At the transition-state theory on ωB97M-V//r2SCAN+rVV10 level, tetrakis(dimethylamido)hafnium adsorbed on a full inhibitor layer of (3-aminopropyl)triethoxysilane (bound by APTES → SiC9H22NO3* + H*; 1.7 per nm²) on a-Si3N4 with 4.3 NH2/nm² and 4.3 NH/nm² (supercell area of 1.16 nm²) (remark: not checked against measurements; one patch of a glass that a learned potential made; the reference layer relaxed to a lower form; the slab has a lower form; with estimated vibrations) shows a log10 of the rate constant for non-dissociative desorption in s⁻¹ at 150 °C of 12.5.

According to rev-vdW-DF2//r2SCAN+rVV10, the reaction CoCp(CO)2 → Co(C5H5)(CO)* + CO (CoCp(CO)2 = dicarbonyl(cyclopentadienyl)cobalt) at a full inhibitor layer of acetic acid (bound by AcOH + OH* → C2H3O2* + H2O; 0.7 per nm²) on methylated amorphous SiO2 with 2.8 Si-CH3/nm² and 1.4 OH/nm² (model of SiOCH) (supercell area of 1.45 nm²) (remark: not checked against measurements; one patch of a glass that a learned potential made; the slab may have a lower form) has a TS energy relative to separated reactants of 1.60 eV, an E_a from the adsorbed state of 2.18 eV, a ΔE‡ shift of the TS level by the inhibitor (inhibited − uninhibited, best site on each) of 0.32 eV, a reaction energy to the adsorbed products, relative to the separated reactants of 1.44 eV and an E(separated products) − E(separated reactants) of 1.67 eV.